Computed values

When MgBiSrSbO6 (R3) is calculated with r²SCAN+rVV10, the formation energy is -2.3 eV per atom.
We ran DFT-r2SCAN on tantalum molybdenum nitride (Ta6MoN7) (P-6) and found that its formation energy is -1.2 eV per atom.
When titanium vanadium oxide (Ti4V2O13) (C2/m) is calculated with r²SCAN+rVV10, the formation energy is -3.0 eV per atom.
When Hf2Sc13CsSe12S12 (P2/m) is calculated with r²SCAN+rVV10, the formation energy is -2.0 eV per atom.
We ran r²SCAN+rVV10 on cesium zinc selenide (Cs2Zn3Se4) (Ibam) and found that its formation energy is -1.1 eV per atom.
When lithium indium oxide (Li17In21O40) (P1) is calculated with DFT-r2SCAN, the formation energy is -1.9 eV per atom.
When magnesium nickel tantalum oxide (Mg2Ni2Ta2O9) (P-3c1) is calculated with r²SCAN+U, the formation energy is -2.7 eV per atom.
We ran r²SCAN+rVV10 on Th4Ge3Bi (I4/mmm) and found that its formation energy is -0.9 eV per atom.
When Ca7SnTe8F48 (R3m) is calculated with r²SCAN0, the formation energy is -2.8 eV per atom.
When Zr3GeO8 (Fmm2) is calculated with DFT-r2SCAN, the formation energy is -3.2 eV per atom.
When ordered CdTe0.75Se0.25 (I-42m) is calculated with DFT-r2SCAN, the formation energy is -0.6 eV per atom.
When rubidium dysprosium selenide (RbDySe2) (R-3m) is calculated with r²SCAN+rVV10, the formation energy is -2.0 eV per atom.
We ran DFT-r2SCAN on MgWO4·H2O (P-1) and found that its formation energy is -2.1 eV per atom.
When molybdenum technetium silicide (MoTc2Si) (P42/n) is calculated with DFT-r2SCAN, the formation energy is -0.3 eV per atom.
We ran DFT-r2SCAN on Sn2C3N6 (R3c) and found that its formation energy is 0.2 eV per atom.
When the Ta-Ni-Rh-Ir compound Ta4Ni2Rh3Ir7 (P-4m2) is calculated with DFT-r2SCAN, the formation energy is -0.7 eV per atom.